Compound	Space group	System	Method	Result
CaAg₂SnS₄	P4̄2m	-	strained cells' stresses (r2SCAN)	longitudinal elastic constant supplied to AMSET 64 GPa
spinel MgRh₂O₄	Fd3̄m	-	DFT-r2SCAN	ρ 6.26 g/cc; formation energy with respect to competing phases -8 meV per atom; E_coh per atom 4.92 eV per atom
Zn₂OSe	I4̄2d	-	phonons at Γ and the response to a field (r2SCAN)	static dielectric constant used in AMSET 11.1; effective polar phonon energy 46 meV
BaBi₂O₄	C2/m	-	Meep, on r2SCAN+rVV10 with the gap of HSE06	flat-lens zone efficiency at λ = 532 nm 42.7 %
NbICl₃	Immm	-	r2SCAN+rVV10	cell volume per atom 28 A^3/atom
BaRhCu₂	R3m	-	phonons alone in r2SCAN, at 300 K	r2SCAN electron mean free path at room temperature, including any spin-orbit correction 13.4 nm; electron-phonon resistivity ρe-ph at room temperature 12.32 μΩ cm
Tl₂Cu₂SnS₄	Ibam	-	DFT-r2SCAN	B0 38 GPa
inverse spinel magnesium indium oxide	Imma	-	r2SCAN+rVV10	enthalpy of formation -2.2 eV per atom
Ag₂CuTaTe₄	P4̄2m	-	HSEsol	calculated Eg 1.8 eV
LiHgPO₄	P4̄2₁m	-	DFT-r2SCAN	ρ 5.86 g/cc; formation energy with respect to competing phases -5 meV per atom; E_coh per atom 4.34 eV per atom
TiNb₄Mo₃	R3̄m	(112̄0) facet	DFT-PBEsol	surface energy γ 2.6 J m⁻²
KTmO₂	R3̄m	-	DFT-r2SCAN	cell volume per atom 15 A^3/atom
GeAs₃Se₆	R3	-	rev-vdW-DF2	net spin moment 0.0 μB per atom
La₂Al₂Sn₃	C2/m	-	DFT-r2SCAN	enthalpy of formation -0.6 eV per atom
Th2BI2	R-3m	-	rev-vdW-DF2	cell volume per atom 31 A^3/atom
MgSb₂Te₄	R3̄m	-	r2SCAN+rVV10	cell volume per atom 31 A^3/atom